Calculated properties

We ran r2SCAN on a free-standing 1.65 nm diameter [100] nanowire of NbAs in I41md (42 atoms per repeat, as Nb21As21) (remark: partly reconstructed from the ideal cut; magnetic here, unlike the bulk, perhaps spuriously) and found that its mean bond-length relaxation (d$_{relaxed}$ − d$_{ideal}$)/d$_{ideal}$ from the ideal cut is 0.8 % and its greatest width of the nanowire between atomic centres is 16.2 Å.
We ran r2SCAN on an unsupported nanowire of diameter 0.78 nm with its axis along [110], made of W$_{2}$N in I4$_{1}$/amd (24 atoms/cell, cell formula W$_{16}$N$_{8}$) (remark: partly reconstructed from the ideal cut; magnetic here, unlike the bulk, perhaps spuriously) and found that its mean bond-length relaxation (d$_{relaxed}$ − d$_{ideal}$)/d$_{ideal}$ from the ideal cut is 1.5 % and its greatest width of the nanowire between atomic centres is 7.3 Å.